With RPBE on r²SCAN geometries, we obtain for one impact of a neutral 35 eV Ar atom on Si(100)-(2×1), with one F on each dimer atom (incident along the normal, aimed at a point 0.1 Å from the highest atom, which is F, on a line that passes 0.11 Å from F 1.5 Å above the top and 0.60 Å from Si at the top, slab at 0 K, at the moment of the greatest force on the projectile) (remark: not checked against measurements; one trajectory, not a mean) a system potential energy measured from that of the unperturbed target and the free projectile of 16.27 eV.
With PBEsol on r²SCAN geometries, we obtain for one impact of a neutral 50 eV Ar atom on clean TiN(100) surface (normal incidence, impact line 1.08 Å from a top N atom and 1.12 Å from a Ti atom 0.2 Å below the top, slab at 0 K, at peak force on the projectile) (remark: not checked against measurements; one trajectory, not a mean) a system potential energy measured from that of the unperturbed target and the free projectile of 21.78 eV.
With r²SCAN, we obtain for one impact of a neutral 50 eV Ar atom on β-Si₃N₄(0001) with 6.0 NH₂/nm² and 6.0 NH/nm² after substituting Cl for 6.0 NH₂/nm² (normal incidence, impact parameter 0.08 Å to H (0.7 Å above the top) and 0.49 Å to N (0.1 Å below the top), slab at 0 K, at the instant of peak force on the projectile) (remark: not checked against measurements; one trajectory, not a mean) a system potential energy measured from that of the unperturbed target and the free projectile of 18.33 eV.
Calculations on one impact of a neutral 35 eV Ar atom on GaN(0001) with three Cl for every four top Ga atoms (normal incidence, impact parameter 1.42 Å to Cl (1.8 Å above the top) and 0.16 Å to Ga (0.1 Å below the top), slab at 0 K, at the instant of peak force on the projectile) with RPBE on r²SCAN geometries (remark: not checked against measurements; one trajectory, not a mean) yield a system potential energy measured from that of the unperturbed target and the free projectile of 15.55 eV.
Calculations on one impact of a neutral 50 eV Ar atom on adsorbate-free Cu(111) (target at 0 K, bombarded at 30° to the normal, line of incidence 0.44 and 1.77 Å from two Cu atoms in the top surface plane, when the incident particle experiences the largest force) with RPBE on r²SCAN geometries (remark: not checked against measurements; one trajectory, not a mean) yield a system potential energy measured from that of the unperturbed target and the free projectile of 28.59 eV.
With PBEsol on r²SCAN geometries, we obtain for one impact of a neutral 25 eV Ar atom on bare α-Al2O3(0001) (incident along the normal, on a line that passes 0.74 Å from O 0.1 Å below the top and 1.36 Å from Al at the top, slab at 0 K, at the moment of the greatest force on the projectile) (remark: not checked against measurements; one trajectory, not a mean) a system potential energy measured from that of the unperturbed target and the free projectile of 10.52 eV.
Calculations on one impact of a neutral 50 eV Ar atom on bare W(110) (incident at 75° from the normal, on a line that passes 1.79 Å from W at the top and 1.24 Å from W at the top, slab at 0 K, at the moment of the greatest force on the projectile) with r²SCAN (remark: not checked against measurements; one trajectory, not a mean) yield a system potential energy measured from that of the unperturbed target and the free projectile of 3.08 eV.
Calculations on one impact of a neutral 50 eV Ar atom on α-quartz SiO2(0001) with 9.7 geminal silanols per nm² (incident along the normal, aimed at a point 0.1 Å from the highest Si atom, on a line that passes 1.36 Å from O at the top and 1.42 Å from O 0.2 Å below the top, slab at 0 K, at the moment of the greatest force on the projectile) with PBEsol on r²SCAN geometries (remark: not checked against measurements; one trajectory, not a mean) yield a system potential energy measured from that of the unperturbed target and the free projectile of 22.05 eV.
With PBEsol on r²SCAN geometries, we obtain for one impact of a neutral 25 eV Xe atom on fluorinated (-111) facet of m-HfO₂ carrying 18.3 F per nm² (normal incidence, impact parameter 1.14 Å to F (1.0 Å above the top) and 1.30 Å to Hf (0.5 Å below the top), slab at 0 K, at the instant of peak force on the projectile) (remark: not checked against measurements; one trajectory, not a mean) a system potential energy measured from that of the unperturbed target and the free projectile of 10.93 eV.